Computed values

Mg3NbSbO8 [R3m] | LDA (remark: doubtful: it includes the strain energy of another functional's geometry) | mixing energy relative to Mg$_{3}$Sb$_{2}$O$_{8}$ and Mg$_{3}$Nb$_{2}$O$_{8}$ in the R$\bar{3}$m structure: -0.662 meV/atom